Relaxed structures from a DFT study of these cases:
- bulk polar (Pca21) Hf0.5Zr0.5O2; ordered alloy, stress-free
- bulk bcc Mo; stress-free
- a shorted capacitor of polar (Pca21) Hf0.5Zr0.5O2 (001) between Mo(110) electrodes; 8 cation planes thick, ordered alloy, bcc Mo strained to fit the film, abrupt single-domain model

They can include metastable forms, forms that only their symmetry keeps from distorting, and reference structures, such as a clean host or a free molecule. Many lattices were held, and may come from another functional. Learned potentials proposed many of the starting structures, and made any amorphous part.

A periodic stack of film and electrode (24 Hf, 44 Mo, 11 Nb, 96 O and 24 Zr atoms), relaxed in r2SCAN+rVV10 with its third lattice vector free:
199
Lattice="5.2453 0 0 0.0046 15.1053 0 -2.2976 -5.734 31.8498" pbc="T T T"
Hf 5.135 4.999 0.04
O 0.818 1.576 0.588
O 3.425 5.987 0.638
O 3.42 11.031 0.662
O 0.789 11.619 0.744
O 3.501 0.976 0.799
O 0.852 6.585 0.823
O 1.45 3.949 1.072
O 4.039 8.584 1.142
O 4.082 3.602 1.193
O 1.398 9.066 1.157
O 4.037 13.617 1.178
O 1.395 14.105 1.182
Hf 0.189 2.555 2.408
Zr 2.775 4.994 2.434
Zr 2.8 10.039 2.433
Zr 2.816 -0.104 2.492
Hf 0.185 7.678 2.472
Hf 0.19 12.681 2.455
O 1.938 1.612 3.149
O 4.575 0.935 3.241
O 4.54 5.989 3.178
O 1.921 6.659 3.225
O 4.565 11.018 3.212
O 1.941 11.708 3.205
O 1.185 3.96 3.649
O 3.83 3.619 3.693
O 3.856 8.656 3.705
O 1.224 9.032 3.717
O 3.881 13.66 3.74
O 1.231 14.047 3.74
Hf -0.148 -0.09 5.014
Zr 2.477 2.601 4.964
Hf -0.158 4.952 4.951
Zr 2.476 7.65 4.997
Hf -0.152 9.995 4.99
Zr 2.475 12.677 5.018
O 3.333 0.896 5.696
O 0.716 1.602 5.713
O 3.348 5.94 5.686
O 0.706 6.639 5.712
O 3.347 10.978 5.718
O 0.718 11.671 5.751
O 4.057 3.584 6.231
O 1.412 3.977 6.211
O 1.405 -1.06 6.282
O 4.055 8.628 6.255
O 1.409 9.015 6.253
O 4.052 13.653 6.278
Zr 2.807 -0.064 7.538
Hf 0.186 2.617 7.499
Zr 2.806 4.96 7.496
Hf 0.185 7.646 7.508
Zr 2.801 10.001 7.529
Hf 0.189 12.693 7.541
O 4.582 0.918 8.231
O 1.947 1.649 8.202
O 4.565 5.961 8.231
O 1.949 6.678 8.195
O 4.563 11.01 8.273
O 1.936 11.7 8.264
O 3.872 -1.442 8.806
O 1.23 -1.05 8.82
O 3.87 3.589 8.768
O 1.227 3.991 8.762
O 3.872 8.636 8.789
O 1.226 9.018 8.78
Zr 2.46 2.613 10.044
Hf -0.165 4.941 10.028
Zr 2.477 7.629 10.034
Hf -0.14 9.986 10.043
Hf -0.16 -0.076 10.062
Zr 2.48 12.696 10.079
O 3.304 0.871 10.706
O 0.681 1.638 10.72
O 3.324 5.92 10.723
O 0.685 6.662 10.716
O 3.363 10.989 10.793
O 0.729 11.658 10.833
O 4.048 -1.458 11.34
O 4.031 3.574 11.304
O 1.383 3.997 11.3
O 4.056 8.637 11.324
O 1.42 9.011 11.302
O 1.4 -1.056 11.363
Hf 0.191 7.621 12.533
Zr 2.821 -0.025 12.594
Hf 0.188 2.623 12.566
Zr 2.81 4.938 12.576
Zr 2.804 9.995 12.567
Hf 0.197 12.695 12.595
O 1.989 1.717 13.145
O -0.605 0.854 13.181
O -0.655 5.926 13.225
O 1.96 6.696 13.189
O 1.954 11.705 13.341
O -0.691 11.024 13.425
O 3.885 3.549 13.837
O 1.238 4.016 13.842
O 1.241 9.014 13.822
O 3.922 -1.461 13.871
O 1.253 -1.041 13.921
O 3.88 8.612 13.866
Zr 2.481 -2.314 15.101
Hf -0.214 -0.019 15.125
Zr 2.409 2.65 15.111
Hf -0.209 4.926 15.093
Zr 2.425 7.551 15.088
Hf -0.161 9.855 15.086
O 3.188 0.823 15.501
O 0.6 1.723 15.557
O 3.22 5.819 15.608
O 0.606 6.653 15.772
O 1.18 11.356 15.961
O 3.844 11.277 16.152
O 1.281 8.915 16.347
O 3.909 -1.365 16.436
O 3.941 3.551 16.401
O 1.236 4.042 16.413
O 3.869 8.682 16.416
O 1.258 -1.177 16.476
Hf -0.027 -2.655 17.307
Zr 2.584 10.166 17.449
Zr 2.733 0.046 17.612
Hf 0.131 2.608 17.571
Zr 2.756 4.812 17.667
Hf 0.156 7.673 17.652
O 2.085 1.952 17.837
O -0.529 0.719 17.857
O 3.922 6.384 18.125
O 1.297 6.179 18.569
O 1.479 11.696 18.625
O 1.776 8.797 18.818
Nb -0.302 0.631 19.964
Nb 2.109 2.117 19.986
Nb 3.126 -3.326 20.116
Nb 0.672 10.258 20.125
Nb 0.328 -2.098 20.182
Nb -1.239 6.191 20.189
Nb 3.538 8.97 20.221
Nb -0.834 3.442 20.326
Nb 1.49 4.801 20.295
Nb 2.609 -0.619 20.448
Nb 1.167 7.505 20.389
Mo 1.631 -2.782 22.498
Mo -1.202 -1.375 22.525
Mo 1.139 0.025 22.521
Mo 3.537 1.378 22.525
Mo 0.66 2.697 22.505
Mo 3.029 4.092 22.515
Mo 2.582 6.866 22.534
Mo -0.297 8.258 22.504
Mo 2.121 9.646 22.474
Mo -0.736 10.99 22.472
Mo 0.187 5.469 22.557
Mo 3.051 -3.449 24.677
Mo 0.204 -2.061 24.655
Mo 2.581 -0.7 24.686
Mo -0.29 0.682 24.69
Mo 2.103 2.047 24.691
Mo -0.758 3.411 24.683
Mo 1.618 4.786 24.671
Mo -1.246 6.165 24.677
Mo 1.151 7.564 24.663
Mo -1.719 8.943 24.668
Mo 0.659 10.298 24.671
Mo -1.259 -1.416 26.847
Mo 0.182 5.461 26.825
Mo 2.593 6.858 26.827
Mo -0.28 8.222 26.827
Mo -0.76 -4.098 26.872
Mo 1.613 -2.798 26.897
Mo 1.124 -0.03 26.878
Mo -1.708 1.398 26.9
Mo 0.661 2.747 26.889
Mo 3.039 4.098 26.915
Mo 2.096 9.611 26.872
Mo -0.185 0.63 28.914
Mo 1.123 7.432 28.885
Mo -1.615 8.966 28.885
Mo 2.621 -0.703 28.961
Mo 1.58 4.895 28.98
Mo 0.709 -4.918 29.121
Mo 0.13 -2.177 29.061
Mo 2.042 1.947 29.135
Mo -0.766 3.602 29.09
Mo -1.319 6.151 29.084
Mo 2.9 -3.597 29.152
O -0.955 -0.732 30.327
O 1.843 -2.015 30.46
O 1.103 3.451 30.472
O -1.577 7.726 30.599
O 1.019 8.591 30.638
O -1.646 2.59 30.665
Zr 0.301 -3.21 31.816
Zr 0.158 1.916 31.77
Hf 2.789 4.263 31.787
Zr 0.137 6.972 31.773
Hf 2.771 9.254 31.753

A periodic stack of film and electrode (24 Hf, 44 Mo, 11 Nb, 96 O and 24 Zr atoms), relaxed in r2SCAN+rVV10 with its third lattice vector free:
199
Lattice="5.2453 0 0 0.0046 15.1053 0 -2.461 -1.8645 31.8786" pbc="T T T"
Hf 5.001 15.02 0.021
Zr 2.519 12.583 0.099
O 3.323 0.884 0.691
O 0.692 1.592 0.689
O 3.407 6.048 0.657
O 0.799 6.674 0.651
O 3.411 10.963 0.8
O 0.768 11.585 0.788
O 3.997 3.58 1.031
O 1.361 4.026 1.035
O 1.377 14.028 1.116
O 4.049 8.635 1.222
O 1.411 8.996 1.207
O 4.027 13.61 1.254
Hf 0.123 2.612 2.42
Zr 2.763 4.98 2.415
Zr 2.754 -0.088 2.518
Hf 0.185 7.649 2.485
Zr 2.792 9.964 2.548
Hf 0.163 12.629 2.519
O 1.876 1.633 3.133
O 4.55 5.935 3.127
O 4.518 0.924 3.169
O 1.921 6.657 3.171
O 1.939 11.704 3.203
O 4.551 10.974 3.269
O 3.815 3.587 3.643
O 1.182 3.982 3.647
O 1.191 14.048 3.716
O 3.864 8.585 3.758
O 1.208 9.008 3.755
O 3.84 13.655 3.757
Hf -0.195 -0.095 5.011
Zr 2.429 2.596 4.972
Hf -0.186 4.938 4.962
Zr 2.438 7.619 5.04
Zr 2.451 12.66 5.045
Hf -0.179 9.959 5.056
O 3.282 0.872 5.647
O 3.301 5.894 5.643
O 0.664 1.616 5.668
O 0.655 6.639 5.683
O 3.3 10.936 5.711
O 0.676 11.673 5.728
O 4.01 3.557 6.212
O 1.363 3.978 6.212
O 4.002 8.587 6.289
O 1.363 9 6.283
O 4.014 13.638 6.277
O 1.365 14.049 6.26
Zr 2.774 -0.079 7.546
Hf 0.152 2.609 7.508
Zr 2.776 4.936 7.517
Hf 0.154 7.63 7.548
Hf 0.159 12.682 7.55
Zr 2.774 9.977 7.568
O 4.559 0.89 8.185
O 1.923 1.654 8.158
O 4.548 5.917 8.192
O 1.934 6.676 8.164
O 4.551 10.97 8.24
O 1.921 11.706 8.22
O 3.852 3.56 8.762
O 1.207 3.986 8.762
O 3.856 8.6 8.807
O 1.21 9.009 8.802
O 3.859 13.64 8.798
O 1.214 14.054 8.794
Hf -0.194 4.927 10.046
Hf -0.19 -0.095 10.063
Zr 2.427 2.598 10.055
Zr 2.434 7.614 10.071
Hf -0.179 9.966 10.068
Zr 2.45 12.675 10.08
O 3.266 0.845 10.659
O 0.644 1.637 10.688
O 3.275 5.88 10.677
O 0.636 6.667 10.689
O 3.311 10.946 10.746
O 0.682 11.666 10.779
O 3.991 3.552 11.303
O 1.344 3.99 11.302
O 4.005 8.6 11.328
O 1.359 9.009 11.325
O 4.011 13.627 11.332
O 1.366 14.046 11.313
Zr 2.779 -0.062 12.59
Hf 0.159 2.616 12.575
Zr 2.781 4.933 12.589
Hf 0.155 7.635 12.577
Zr 2.777 9.965 12.591
Hf 0.173 12.683 12.593
O -0.642 0.842 13.147
O 1.963 1.7 13.134
O 1.951 6.717 13.141
O -0.67 5.898 13.178
O 1.937 11.694 13.277
O -0.717 10.996 13.361
O 3.871 3.538 13.837
O 1.222 4.009 13.841
O 1.239 14.051 13.824
O 3.859 8.607 13.857
O 1.217 9.027 13.866
O 3.896 13.631 13.865
Hf -0.191 -0.069 15.068
Zr 2.394 2.636 15.115
Hf -0.226 4.939 15.094
Zr 2.397 7.567 15.089
Hf -0.205 9.928 15.129
Zr 2.513 12.658 15.1
O 3.234 0.832 15.532
O 0.603 1.688 15.563
O 3.191 5.809 15.563
O 0.586 6.696 15.667
O 0.808 11.594 15.818
O 3.491 11.071 16.02
O 1.373 14.028 16.284
O 3.929 3.532 16.396
O 1.224 4.053 16.404
O 3.903 8.58 16.375
O 1.302 8.968 16.446
O -1.25 13.673 16.48
Zr 2.748 0.06 17.547
Hf 0.274 12.7 17.496
Hf 0.13 2.626 17.585
Hf 0.077 7.681 17.64
Zr 2.767 4.801 17.667
Zr 2.731 9.869 17.661
O 2.051 1.947 17.836
O -0.598 0.787 17.935
O -1.097 6.15 18.045
O 1.504 6.355 18.399
O 1.818 11.543 18.369
O 1.229 -1.019 18.727
Mo 2.079 2.311 19.978
Mo 0.774 10.376 20.029
Mo -0.454 0.863 20.06
Mo 1.468 4.947 20.133
Mo 1.373 7.721 20.115
Mo -1.499 9.054 20.146
Mo 3.111 11.829 20.141
Mo -0.849 3.582 20.163
Mo -1.184 6.346 20.151
Mo 2.508 -0.531 20.34
Mo 0.091 13.185 20.339
Mo 1.126 0.2 22.321
Mo 3.511 1.544 22.284
Mo 0.667 2.88 22.264
Mo 3.029 4.272 22.282
Mo 0.198 5.659 22.283
Mo 2.589 7.014 22.289
Mo -0.241 8.389 22.296
Mo 2.129 9.78 22.285
Mo -0.716 11.115 22.313
Mo 1.647 12.469 22.348
Mo -1.237 -1.226 22.362
Mo 2.575 -0.519 24.517
Mo -0.298 0.857 24.495
Mo 2.094 2.226 24.465
Mo -0.769 3.592 24.455
Mo 1.609 4.954 24.459
Mo -1.247 6.32 24.479
Mo 1.15 7.692 24.475
Mo -1.696 9.06 24.487
Mo 0.691 10.442 24.491
Mo 3.082 11.817 24.508
Mo 0.219 13.199 24.516
Mo -1.692 1.554 26.638
Mo 0.667 2.931 26.64
Mo 3.027 4.261 26.645
Mo -0.294 8.383 26.642
Mo -1.182 -1.208 26.704
Mo 1.215 0.169 26.663
Mo 0.165 5.629 26.652
Mo 2.546 6.994 26.652
Mo 2.115 9.756 26.652
Mo -0.72 11.158 26.678
Mo 1.672 12.544 26.704
Nb -0.137 0.965 28.847
Nb -1.359 6.279 28.892
Nb 1.02 7.678 28.941
Nb -1.725 9.079 28.893
Nb 0.769 10.507 28.898
Nb -2.077 11.877 28.92
Nb 2.774 -0.417 29.008
Nb 2.175 2.284 28.955
Nb -0.755 3.598 28.997
Nb 1.551 4.937 28.956
Nb 0.352 13.34 29.052
O -0.942 10.547 30.207
O 1.834 9.161 30.254
O -1.399 13.288 30.341
O -0.905 7.642 30.499
O 1.362 11.922 30.504
O 1.808 6.444 30.555
Zr -0.031 0.661 31.833
Zr 0.05 5.837 31.789
Hf 2.621 3.205 31.864
Hf 2.649 8.081 31.862
